DFT results

Crystal & Symmetry & Case & Method & Remark & Result \\
\hline
cleavage of the In–O bond by the oxygen atom of NH$_2$OH in an In(OH)$_2$(H$_2$O)-OIn(OH)$_2$(H$_2$O) cluster representing In$_2$O$_3$ in water & - & extra explicit waters: 3, etchant: 1 M, path: new group binds to the metal first & LC-ωPBE-D3(BJ)/SMD//B3LYP-D4 & this method missed its lab check; the metal has fewer neighbors than in many solids, so may react far more easily than its film; the metal may hold too few waters; ωB97M-V's barriers on metals are below measured ones; forms with a further bridge, which can be much lower, were left out & activation free energy at 25 °C (largest rise from the reactants or any earlier minimum) 49.7 kJ/mol \\
Mo((CH3)3CN)2Cl2 adsorbed on Mo(110) precovered with 24.0 B per nm² & - & 1.75 nm² cell & optB88-vdW//rev-vdW-DF2 & the same calculation in rev-vdW-DF2 missed its lab check on clean surfaces; an adsorbed state may be short-lived; it may split as it lands; the search may have missed a lower arrangement of the layer; the clean surface was searched harder than the layer & adsorption energy relative to that on the clean surface (positive = destabilized) 2.14 eV \\
hexagonal GaN & - & Ga-site Be complexed with a Ga-site vacancy, overall spin moment 3 μB when the defect charge is -1, 2 μB when it is -2, metastable arrangement when it is -2 & HISS & the spin is unsure; such values missed their lab check & energy released on relaxing charge state -1 from the equilibrium geometry of charge state -2 to its own 0.69 eV; Huang-Rhys parameter for charge state -1, from the relaxed geometry of charge state -2 16; effective harmonic phonon energy of the q = -1 potential energy curve in the -1/-2 configuration coordinate diagram 37 meV; energy released on relaxing charge state -2 from the equilibrium geometry of charge state -1 to its own 0.72 eV; Huang-Rhys parameter for charge state -2, from the relaxed geometry of charge state -1 16; effective harmonic phonon energy of the q = -2 potential energy curve in the -1/-2 configuration coordinate diagram 40 meV \\
polar orthorhombic (space group No. 29) Hf$_{0.5}$Zr$_{0.5}$O$_2$ co-substituted with La (6.25% of cation sites) and Gd (6.25% of cation sites) plus compensating O-site vacancies (3.12% of O sites) & - & cell and ions relaxed to zero stress, single Hf$_{14}$Zr$_{14}$La$_2$Gd$_2$O$_{62}$ SQS cell & r2SCAN+rVV10 & not checked against measurements; 4f levels left out & computed bandgap (counting any defect levels) 4.19 eV \\
zinc-blende CdTe & - & Te-site As complexed with Cd-site In, charge 0, atom: In with 1 As at 2.59 Å and 3 Te at 2.87 Å, part of the defect & r2SCAN meta-GGA & - & QTAIM atomic charge of In in the ground state 0.81 e \\
RuSi & #221 & Mo in solid solution, element-rich limits at μ$_i$ = μ$_i$(pure element) or where a vacancy formation energy reaches zero, other compounds neglected & RPBE on r2SCAN geometries & the same calculation in r2SCAN missed its lab check; may not be converged with the cell's size; this route is in doubt & equilibrium activation energy Q for diffusion via Ru vacancies in the Ru-rich limit, measured from its lowest-energy site 4.44 eV; activation energy for Ru-vacancy-mediated diffusion at equilibrium under Si-rich conditions, referenced to the most stable site 3.97 eV \\
Al & #225 & interstitial I ($\mathrm{I_{i}}$) diffusion, at the energy minimum I displaces one Al atom and sits on its lattice site & r2SCAN+rVV10 + harmonic transition-state theory on rescaled r2SCAN geometries and vibrations & not checked against measurements; the small cell strains the interstitial, raising its energy; the small cell strains the saddle, raising its energy; one saddle of the network is mostly a move of host atoms, with an assumed prefactor; a lower path may have been missed; most of the impurity would be trapped at vacancies, so a measured diffusivity would be lower; reaching this path from the most stable site may cost more & log₁₀[D(100 °C)/(m² s⁻¹)] -20.8; log₁₀[D(400 °C)/(m² s⁻¹)] -15.1; log₁₀[D(800 °C)/(m² s⁻¹)] -12.5; effective activation energy of diffusivity, −k$_B$ d(ln D)/d(1/T), at 400 °C 0.93 eV; log₁₀[D₀/(m² s⁻¹)] at 400 °C -8.1 \\
N-covered W(110) at a coverage of 3.5 N atoms/nm², starting from the clean surface & - & A = 0.85 nm² per surface cell & r2SCAN+rVV10 & this method missed its lab check on level shifts & electronic work function 5.12 eV; change in work function from the unmodified surface 0.19 eV \\